Compound & System & Theory & Remark & Distance from the attacked Ta to the leaving O [Å] & Distance from the attacked Ta to the molecule's F [Å] & Distance from the molecule's F to the transferred H [Å] & Distance from the leaving O to the transferred H [Å] \\
\hline
Ta2O5 in the amorphous state & reaction Ta-O + HF → Ta-F + H-O of one molecule with one Ta-O bond, IS, molecule beside a single 2.06 Å bond chosen for low E_TS, 5 O around the attacked Ta and 2 Ta around the leaving O, whose other bond lies at 139° to this one & r2SCAN+rVV10 & a learned potential made the glass; other bonds change too & 2.07 & 2.99 & 0.99 & 2.48 \\